DFT results

r2SCAN meta-GGA gives the recoil ejection of O from the surface of bare monoclinic ZrO₂(1̄11) slab (1.33 nm² cell at 0 K, topmost O with 2 O-Zr bonds to the surface, kick at 50° from the outward normal and a random open azimuth) a mean oxygen-zirconium bond length to the surface before the kick of 1.98 Å, a QTAIM charge of the kicked O atom prior to the kick of -1.20 e and a mean partial charge from Bader analysis on the zirconium attached to it before momentum transfer of 2.62 e.